HCHO(ads) → HCO(ads) + H(ads) on Ir(111) at a CO precoverage of 7.8 nm⁻², slab cell with a surface area of 1.03 nm² | r2SCAN+rVV10//rev-vdW-DF2 (remark: the same calculation in rev-vdW-DF2 missed its lab check on clean surfaces' barriers; the layer rearranges into a higher form than its reference, and a lower one may exist; the saddle is mainly another motion than the bond's breaking; the clean surface's value is doubtful) | energy of the transition state less that on the clean surface, both relative to the gas: 0.31 eV
elementary step Al(CH₃)₂Cl* → Al(CH₃)₂* + Cl* on the Al-terminated (110) surface of Al₃Ti at a preadsorbed Al coverage of 17.1 nm⁻², slab cell with a surface area of 1.4 nm² | r2SCAN+rVV10//rev-vdW-DF2 (remark: the same calculation in rev-vdW-DF2 missed its lab check on clean surfaces' barriers; the clean surface's value is doubtful) | energy of the transition state less that on the clean surface, both relative to the gas: 0.64 eV
reaction Ni(dmap)2* → Ni(dmap)* + dmap* on Ni/Si-terminated NiSi(111) precovered with 3.9 I per nm², 1.54 nm² cell, dmap: 1-dimethylamino-2-propoxide | r2SCAN+rVV10//rev-vdW-DF2 (remark: the same calculation in rev-vdW-DF2 missed its lab check on clean surfaces' barriers; the clean surface was searched harder than the layer) | energy of the transition state less that on the clean surface, both relative to the gas: 1.09 eV
reaction Ru(EtCp)(dmpd)* → Ru(dmpd)* + (EtCp)* on Ru(10-15) precovered with 5.9 NH per nm², 1.69 nm² cell, dmpd: 2,4-dimethylpentadienyl | r2SCAN+rVV10//rev-vdW-DF2 (remark: the same calculation in rev-vdW-DF2 missed its lab check on clean surfaces' barriers; the barrier may be far too high, as the path may not begin at the reactant's lowest pose; the saddle has no imaginary mode on a rigid slab; the layer rearranges into a higher form than its reference, and a lower one may exist; the search may have missed a lower arrangement of the layer; the clean surface's value is doubtful; it binds differently on the clean surface) | energy of the transition state less that on the clean surface, both relative to the gas: 2.69 eV
reaction MoH2Cp2* → MoH2(Cp)* + (Cp)* on Si-terminated tetragonal MoSi2(112) precovered with 6.1 Cl per nm², slab cell with a surface area of 1.65 nm² | rev-vdW-DF2 (remark: this method missed its lab check on clean surfaces' barriers; the surface itself rearranges; the layer rearranges into a higher form than its reference, and a lower one may exist; the search may have missed a lower arrangement of the layer; may include a further rebuilding of the surface; DFT didn't follow the whole path; it binds differently on the clean surface; the clean surface's value is doubtful) | energy of the transition state less that on the clean surface, both relative to the gas: 1.99 eV
surface reaction SiH₃CH₃(ads) → CH₃(ads) + SiH₃(ads) on Co/Si-terminated CoSi(100) with preadsorbed Si at a coverage of 13.7 nm⁻², slab cell with a surface area of 1.17 nm² | r2SCAN+rVV10//rev-vdW-DF2 (remark: the same calculation in rev-vdW-DF2 missed its lab check on clean surfaces' barriers; the clean surface was searched harder than the layer; the slab's lower magnetic state isn't used; it binds differently on the clean surface; the clean surface's value is doubtful) | energy of the transition state less that on the clean surface, both relative to the gas: 1.88 eV
reaction Rh(EtCp)(chd)* → Rh(cyclo[CH2CHCHCHCHCH])(EtCp)* + H* on Rh(211) precovered with 7.9 NH per nm², 1.78 nm² cell, chd: 1,3-cyclohexadiene | RPBE//rev-vdW-DF2 (remark: it binds differently on the clean surface) | energy of the transition state less that on the clean surface, both relative to the gas: 2.06 eV
reaction ScCp2Cl* → ScCpCl* + (Cp)* on Al/Sc-terminated Al3Sc(111) precovered with 6.9 CH3 per nm², slab cell with a surface area of 2.03 nm² | r2SCAN+rVV10//rev-vdW-DF2 (remark: the same calculation in rev-vdW-DF2 missed its lab check on clean surfaces' barriers; the barrier may be far too high, as the path may not begin at the reactant's lowest pose; DFT didn't follow the whole path; it binds differently on the clean surface; the clean surface's value is doubtful) | energy of the transition state less that on the clean surface, both relative to the gas: 2.14 eV
the reaction Mo((CH3)3CN)2(N(CH3)2)2* → Mo((CH3)3CN)(N(CH3)2)2* + (CH3)3CN* on Mo(321) precovered with 7.8 H per nm², 1.67 nm² cell | RPBE//rev-vdW-DF2 (remark: the clean surface's value is doubtful) | energy of the transition state less that on the clean surface, both relative to the gas: 0.39 eV
SiHCl₃* dissociation to SiHCl₂* + Cl* over I-precovered (5.9 nm⁻²), Si-terminated C54-TiSi₂(111), slab cell with a surface area of 1.36 nm² | rev-vdW-DF2 (remark: this method missed its lab check on clean surfaces' barriers; the layer has a lower arrangement that the search missed; the surface itself rearranges; only an estimate, as no saddle converged; it binds differently on the clean surface) | energy of the transition state less that on the clean surface, both relative to the gas: 1.10 eV
reaction SiH₃N(CH₃)₂* → N(CH₃)₂* + SiH₃* on Ru/Si-terminated CsCl-type RuSi(110) precovered with 14.4 Si per nm², slab cell with a surface area of 0.97 nm² | optB88-vdW//rev-vdW-DF2 (remark: the same calculation in rev-vdW-DF2 missed its lab check on clean surfaces' barriers; it binds differently on the clean surface) | energy of the transition state less that on the clean surface, both relative to the gas: 0.74 eV
reaction Ni(tmeda)Cl2* → NiCl2* + tmeda* on Al/Ni-terminated NiAl(110) precovered with 11.0 H per nm², 1.64 nm² cell, tmeda: tetramethylethylenediamine | RPBE//rev-vdW-DF2 (remark: the clean surface's value is doubtful; only an estimate, as no saddle converged; may be bound too weakly, as this method favours another spin; it binds differently on the clean surface) | energy of the transition state less that on the clean surface, both relative to the gas: 0.00 eV
reaction Co(tmeda)Cl2* → CoCl2* + tmeda* on Si-terminated CoSi2(111) precovered with 8.1 H per nm², 1.49 nm² cell, tmeda: tetramethylethylenediamine | optB88-vdW//rev-vdW-DF2 (remark: the same calculation in rev-vdW-DF2 missed its lab check on clean surfaces' barriers; the layer has a lower arrangement that the search missed; the clean surface was searched harder than the layer; the clean surface's value is doubtful) | energy of the transition state less that on the clean surface, both relative to the gas: -0.30 eV
reaction Pt(CH3)3(Cp)* → Pt(cyclo[CCHCHCHCH])(CH3)3* + H* on Si-terminated PtSi(011) (axes b < a < c) precovered with 2.5 H per nm², slab cell with a surface area of 1.58 nm² | RPBE//rev-vdW-DF2 | energy of the transition state less that on the clean surface, both relative to the gas: -0.01 eV
reaction Al(CH3)2Cl* → Al(CH3)2* + Cl* on Al-terminated θ-CuAl2(001) precovered with 8.2 Cl per nm², slab cell with a surface area of 1.46 nm² | rev-vdW-DF2 (remark: this method missed its lab check on clean surfaces' barriers; the surface itself rearranges; the layer rearranges into a higher form than its reference, and a lower one may exist; only an estimate, as no saddle converged; it binds differently on the clean surface) | energy of the transition state less that on the clean surface, both relative to the gas: 1.89 eV
dissociation of adsorbed Ta(CH₃)₃Cl₂ into adsorbed Ta(CH₃)₃Cl and Cl on the H-covered, Al-terminated Al₃Ta(110) surface (17.2 H nm⁻²), slab cell with a surface area of 1.4 nm² | RPBE//rev-vdW-DF2 (remark: the barrier may be too high, as the path starts above the reactants' lowest state; the surface itself rearranges; the layer rearranges into a higher form than its reference, and a lower one may exist; the search may have missed a lower arrangement of the layer; may include a further rebuilding of the surface; it binds differently on the clean surface) | energy of the transition state less that on the clean surface, both relative to the gas: 0.63 eV